Simulation summary

the first transition state in the aqueous cleavage of the Si-O bond of SiF2-O in the ring SiF2O(SiH2O)3 (a cluster model of SiO2) by H3PO4 (3 further explicit waters, etchant at 1 mol/L, associative path; at this point: Si-O forms) was studied in ωB97M-V/SMD//B3LYP-D4, where its Wiberg bond index of the Si–O bond to the leaving group equals 0.74, its intrinsic atomic orbital (IAO) charge on the Si center equals 2.00 e, its leaving-oxygen IAO charge equals -1.01 e and its WBI(Si–O, forming) equals 0.23. the dissociation of adsorbed MoO2I2 into adsorbed MoOI2 and O on Si-precovered Mo(321) (5.4 Si atoms per nm²) (1.11 nm² cell) was studied in harmonic transition-state theory on RPBE//rev-vdW-DF2 (remark: may be too fast, as any rise to the separated fragments isn't counted), where its log10 of the reactive uptake coefficient per gas-surface collision at T = 300 °C equals 0.0. Within PBEsol, interphase-boundary diffusion of Th along coincidence-matched Ir(111)/Ta-terminated WC-prototype TaN(0001) (matched at 16:13 surface cells, rotated by 13.9°, TaN strained by 2.7% and 2.7%) (remark: the same calculation in r2SCAN missed its lab check; an idealized interface) is found to have a Q along [-101] (formation + migration) of 2.95 eV, a Q along [1-21] (formation + migration) of 2.95 eV, an activation energy in the easiest direction minus the bulk value of -0.43 eV and an effective boundary activation energy with segregation, Qgb + E_seg, minus the bulk activation energy (lowest-Q direction) of -1.11 eV. MgCp2 adsorbed on GaN(0001), with NH2 on three in four of the top Ga atoms and NH3 on the rest (coverage 0.95 per nm², intact) was studied in r2SCAN+rVV10 (remark: the slab has an unscreened polarization field), where its adsorption-induced deformation energy of the surface equals 0.00 eV, its adsorbate distortion energy equals 0.01 eV, its E_int between the deformed adsorbate and surface equals -0.52 eV and its nonlocal dispersion contribution to the adsorption energy equals -0.37 eV. An H atom (neighbours In at 1.74 Å (which has 5 O), In at 2.09 Å (5 O); nearest O at 2.40 and 2.43 Å) at interstitial H (charge -1; as H on metal; nearest metals In at 1.7 Å, In at 2.1 Å, In at 2.9 Å, Ga at 3.0 Å and In at 3.6 Å) in amorphous In-Ga oxide (In:Ga = 3:1) was studied in r2SCAN (remark: such values missed their lab check, which had only other elements; a learned potential made the glass; usually not the lowest form at this charge; includes a lasting rearrangement of the glass), where its ²H quadrupole coupling constant C_Q equals 0.072 MHz and its quadrupolar asymmetry equals 0.13. Within G0W0@ωB97X-D3(BJ)//ωB97X-D3(BJ), gaseous CH3CHF2 (name: 1,1-difluoroethane) is found to have an EB of occupied level 1 (numbered from the HOMO, degenerate levels grouped) of 12.9 eV, an EB of occupied level 2 (numbered from the HOMO, degenerate levels grouped) of 14.5 eV, an EB of occupied level 3 (numbered from the HOMO, degenerate levels grouped) of 14.5 eV, an EB of occupied level 4 (numbered from the HOMO, degenerate levels grouped) of 15.1 eV, an EB of occupied level 5 (numbered from the HOMO, degenerate levels grouped) of 15.3 eV and an EB of occupied level 6 (numbered from the HOMO, degenerate levels grouped) of 15.8 eV. a free-standing (111) film of 6 cation layers cut from polar orthorhombic (Pca21) Hf0.5Zr0.5O2 (polar axis c, Hf and Zr in alternate planes, 1×2 cell, with 2 × (OH⁻ added on the positive face and H⁺ added on the negative face), doped with 1 Si for Hf per 91 Å² cell, dopants in the outermost cation layer at the polarization's negative face) was studied in LDA on r2SCAN+rVV10 geometries (remark: the same calculation in r2SCAN+rVV10 missed its lab check), where its silicon segregation energy ΔE_seg (zero at the film center, negative = more stable) equals -1.265 eV per Si. Within r2SCAN ΔSCF on r2SCAN+rVV10 geometries, a surface Hf atom (bonded to 6 O and H; 1.9 Å below the adsorbate-free surface's top heavy atom) beside intact adsorbed SiH3Cl on hydroxylated monoclinic HfO2(-111), with 2.3 terminal OH and 2.3 bridging OH per nm² (coverage 0.76 per nm²) (remark: its lab check passed, but had no case like this; partly dissociated, with a bond stretched by over 18%; at best metastable, as a reacted form is lower; less sure for a transition metal in a compound) is found to have a hafnium 4f7/2 core-electron binding energy shift (ΔCEBE) from the same level in the substrate of 0.06 eV, an initial-state component of the Hf 4f7/2 binding energy shift with respect to the substrate line of -0.01 eV and a core-hole screening contribution to the Hf 4f7/2 BE shift relative to the substrate signal of 0.07 eV. Within r2SCAN+rVV10, the reaction Ga-O + H2S → Ga-SH + H-O of one molecule with one Ga-O bond in Ga2O3 with an amorphous structure (at one 1.85 Å bond picked as typical, with the attacked Ga bonded to 5 O, and the leaving O to 2 Ga at an angle of 126° to the bond, before the molecule comes) (remark: a learned potential made the glass) is found to have a Bader charge on the attacked Ga atom of 1.98 e and a net atomic charge of the leaving O from Bader analysis of -1.27 e. formation of cyclo[C(CH3)CH2CH2CH2CH]* and H* from cyclo[C(CH3)CH2CH2CH2CH2]* on the Rh(100) facet was studied in harmonic transition-state theory on r2SCAN+rVV10//rev-vdW-DF2 (remark: the same calculation in rev-vdW-DF2 missed its lab check on barriers), where its log10 of the rate constant of the forward reaction in s⁻¹ at 200 °C equals 12.6, its log10 of the rate constant of the forward reaction in s⁻¹ at 300 °C equals 12.6, its log10 of the rate constant of the forward reaction in s⁻¹ at 400 °C equals 12.7 and its base-10 logarithm of the per-site reverse rate constant in s⁻¹ at 300 °C and unit coverages equals 5.9. Cu_Si at the Si core of the Lomer edge dislocation in cubic carborundum (space group F-43m) (Burgers vector 1/2⟨110⟩, line along ⟨110⟩, glide plane (001), core structure: 5/7 ring, one defect per 12.3 Å of line) was studied in r2SCAN (remark: the crystal between the cell's cores is strongly sheared), where its Cu nearest-neighbour distance at the dislocation core (q = -1) equals 2.08 Å, its Löwdin charge on Cu at the dislocation core in charge state -1 equals 1.03 e, its Hirshfeld magnetic moment of Cu at the dislocation core in charge state -1 equals 0.57 μ_B, its distance of the lowest-energy site from the dislocation core centre, charge state -1 equals 1.8 Å and its Voronoi excess volume, before segregation, of its most favourable core site at charge -1 equals 14.5 %. Within r2SCAN+rVV10, a surface Co atom (bonded to 9 Co, and to Ru of the adsorbate; level with the adsorbate-free surface's top heavy atom; one of 3 alike) beside intact adsorbed RuCp2 on bare Co(0001) (coverage 1.19 per nm²) (remark: partly dissociated, with a bond stretched by over 18%; at best metastable, as a reacted form is lower) is found to have a smallest bond length d(Co–Co) of 2.41 Å, a maximum Co–Co bond length of 2.61 Å and a distance from surface Co to the bonded Ru atom of the adsorbate of 2.44 Å. A Zn atom (bonded to 4 O; 3.97 Å from the defect) at an O vacancy (charge +2; the missing O was bonded to 3 In and 1 Ga; nearest metals In at 2.2 Å, In at 2.3 Å, Ga at 2.4 Å, In at 2.5 Å and In at 3.3 Å) in a-InGaZnO (In:Ga:Zn = 2:1:1) was studied in LAK on r2SCAN geometries (remark: such values missed their lab check; a learned potential made the glass), where its zinc-67 quadrupolar coupling C_Q equals 26.0 MHz. Within r2SCAN+rVV10, the band of the symmetric Si-O stretch of OH bonded to Si (one mode per cell) at the reacting site after the step O-H* + SiMe3Cl → O-SiMe3* + HCl on OH-terminated amorphous SiO2 (4.1 OH nm⁻²) (1.5 nm² cell) (remark: not checked against measurements; one small patch, and a learned potential made the glass; the product may have lower forms) is found to have an IR intensity per cell with the field normal to the surface of 29 km/mol. the reaction Al(CH3)3* → Al(CH3)2* + CH3* on Al/Ir-terminated IrAl(110) precovered with 7.8 Cl per nm² (1.02 nm² cell) was studied in harmonic transition-state theory on r2SCAN+rVV10//rev-vdW-DF2 (remark: the same calculation in rev-vdW-DF2 missed its lab check on clean surfaces' barriers; the layer rearranges into a higher form than its reference, and a lower one may exist; only an estimate, as no saddle converged), where its base-10 logarithm of the per-site reverse rate constant in s⁻¹ at 300 °C and unit coverages equals 8.6. The Ge_Si–N_Si center in diamond cubic elemental silicon (net spin 1 μB at charge 0 and 0 μB at charge -1) was studied in HISS (remark: from an extrapolated curve; such barriers missed their lab check, and real ones can be far lower), where its classical barrier to hole trapping by the defect in charge state -1, from configuration-coordinate curves equals 0.47 eV. The recoil ejection of Si(NH2) from the surface of amorphous Si2N2O with 1.7 NH2, 3.4 OH and 3.4 NH per nm² (kick along the outward normal to the group Si(NH2) as a whole, which has 2 Si-O and 1 Si-N bonds to the surface and whose Si lies 2.33 Å below the highest atom, 1.18 nm² cell at 0 K, one trajectory after a recoil of 21.56 eV) was studied in r2SCAN molecular dynamics (remark: a learned potential made the glass), where its height gain of the Si(NH2) after 5.59 fs equals 0.530 Å, its height gain of the Si(NH2) after 11.47 fs equals 1.02 Å, its height gain of the Si(NH2) after 19.14 fs equals 1.52 Å, its height gain of the Si(NH2) after 29.23 fs equals 2.06 Å, its height gain of the Si(NH2) after 39.73 fs equals 2.54 Å and its height gain of the Si(NH2) after 51.73 fs equals 3.02 Å. the gas-phase oxidative addition MoHCp(CO)2 + CH4 → MoH2(CH3)Cp(CO)2 was studied in ωB97X-D3(BJ) (remark: the path may end in a higher isomer of the product), where its Mo Hirshfeld charge (product) equals 0.38 e. An N atom (in C6H19N3OTa; bonded to 2 C and Ta) of the adsorbed product of the step O-Ta(NMe2)4* + H2O → O-Ta(NMe2)3(OH)* + HNMe2 (earlier: Ta(NMe2)5 binds at O-H and loses NMe2 as HNMe2) on hydroxylated hexagonal La2O3(0001), with 10.0 OH per nm² (coverage 0.83 per nm²) was studied in r2SCAN on r2SCAN+rVV10 geometries (remark: one of several forms of this termination; the surface is metastable, as it has a lower form; the product may have lower forms), where its Bader charge on N in the ground state equals -1.26 e. The reaction Al-O + H2 → Al-H + H-O of one molecule with one Al-O bond in Zr2Al2O7 with an amorphous structure (at one 1.81 Å bond picked for a low transition state, with the attacked Al bonded to 5 O, and the leaving O to 1 Al and 2 Zr at angles of 101° and 125° to the bond) was studied in r2SCAN on r2SCAN+rVV10 geometries (remark: the same calculation in r2SCAN+rVV10 missed its lab check on reaction energies; a learned potential made the glass; other bonds change too; the search is unsure in glasses with a metal; the attacked bond doesn't fully break), where its reaction energy relative to the gas-phase molecule and the pristine glass (negative = exothermic) equals 1.11 eV. interstitial-type H defect near the interface of an orthorhombic Hf0.5Zr0.5O2(100) layer on non-crystalline Al2O3 (3.5 Å into the amorphous Al2O3 from interface 1, bonded to 1 O at charge +1, bonded to 2 Al at charge -1) was studied in TASK (remark: one site in one model; its depth differs with its charge; the same calculation in HSE06 missed its lab check), where its Et − EV (+1/-1, o-Hf0.5Zr0.5O2) equals 3.51 eV. In2O3 (Ia-3) doped with antimony to 4.8×10²⁰ cm⁻³ (1.56% of the indium sites) (periodic array of neutral dopants, site beside 6 O, at the undoped r2SCAN lattice, no spin-orbit coupling) was studied in r2SCAN (remark: not checked against measurements; the Fermi level is uncertain), where its electron Fermi energy referenced to the conduction band edge equals 1.188 eV. Within RPBE//rev-vdW-DF2, SiClI3 on a tetragonal MoSi2(110) surface terminated by both Mo and Si atoms (remark: the same calculation in rev-vdW-DF2 missed its lab check on binding energies) is found to have a harmonic ΔG_ads at 200 °C, 10 Pa of -0.07 eV, a harmonic ΔG_ads at 300 °C, 10 Pa of 0.20 eV and a harmonic ΔG_ads at 400 °C, 10 Pa of 0.47 eV. Within DD-r2SCAN, Be on Al's site next to Ca on Al's site in wurtzite AlN (space group P63mc) (in its lowest form at each charge) (remark: not checked against measurements) is found to have a lowest principal value of the elastic dipole tensor for q = -1, EF = E_VBM (positive = expansive) of 2.4 eV, an intermediate principal component of the defect elastic dipole in charge state -1, Fermi energy at the valence-band maximum, positive for a defect that expands the host of 14.0 eV and a largest principal elastic dipole component, q = -1, Fermi level referenced to and set at the VBM (positive sign for lattice dilation) of 16.2 eV.